Computed values

Crystal; Symmetry; System; Theory; Remark; Result
Nb4GaGe; P4/mcc; (101)-oriented surface, 4.0 Å film; r2SCAN+SOC; -; work function 4.28 eV
zinc blende beryllium oxide; -; (110)-oriented surface, 5.4 Å film; DFT-HSE06; -; "mean distance to the nearest neighbour 1.561 Å; distance between the film's outermost nuclei 3.969 Å; shortest distance between two atoms 1.524 Å"
CrIr2Zn; P4/mmm; (110) surface, 3.8 Å film; DFT-PBEsol; -; density of states within about 0.2 eV of the Fermi level 1.178 states/eV per atom
Zr4AsN3; Pm-3m; -; PET-OMAD-S (machine-learned potential); doubtful: the cell and its end members may not have kept one structure; energy of mixing from ZrN and ZrAs in the Fm-3m structure 468.9 meV/atom